Simulation summary

## BaPbSe3 [C2/m]
AM05 results
formation energy: -1.0 eV per atom

## Y2RhSi [Amm2]
r2SCAN results
lowest optical phonon at the zone centre (negative if imaginary): 99.02 cm⁻¹

## La2Ti4PdRh3 [Amm2]
PET-MAD-S 1.6 (machine-learned potential) results
formation energy: -0.6 eV per atom

## ordered Zn0.4Cd0.6Te [I-4m2]
r2SCAN results
hole mass (harmonic mean over directions): 0.221 m_e

## Cu2CdSiSeTe3 [Cm]
r2SCAN results
lowest optical phonon at the zone centre (negative if imaginary): 44.96 cm⁻¹

## AgZn2 [P-3m1], on the lattice of PtZn2
HSE06 results
remark: without LO-TO splitting
highest zone-center phonon: 213 cm⁻¹

## In2CoNiSb2 [R3m], +1% biaxial strain in the (10-10) plane
N12 results
density of states within about 0.2 eV of the Fermi level: 0.382 states/eV per atom
energy relative to the unstrained cell: 1.692 meV/atom
mean in-plane stress, positive in tension: 1.520 GPa

## Cu2CdI4 [I-42m]
HSE06 results
density: 5.154 g/cm³
mean distance to the nearest neighbour: 2.675 Å
lattice constant a: 6.193 Å
lattice constant c: 12.55 Å
mean distance from the Cd site to its 4 nearest neighbours: 2.817 Å